Simulation summary

Cd2RuCl6 (C2/m), (001) surface / r²SCAN+rVV10 / surface energy: 0.12 J/m2
monoclinic Sc₅O₂N₃ (010) surface (C2/m) / r²SCAN / surface energy: 1.38 J/m2
hexagonal hafnium tantalum silicide HfTaSi (303̄1) surface (P6̄2m) / r²SCAN / surface energy: 2.46 J/m2
monoclinic AgIrS₂O₈ (001) surface (C2/m) / r²SCAN / surface energy: 0.41 J/m2
calcite-type aluminum orthoborate (101̄4) surface / r²SCAN / surface energy: 1.06 J/m2
Sr3La2Pb3 (P63/mcm), (11-22) surface / r²SCAN / surface energy: 0.64 J/m2
rhombohedral Ba-Pd compound Ba₃Pd₂ (022̄1) surface (R3̄) / r²SCAN / surface energy: 0.45 J/m2
monoclinic MgLaBaSbO₆ (001) surface (Pc) / r²SCAN / surface energy: 1.28 J/m2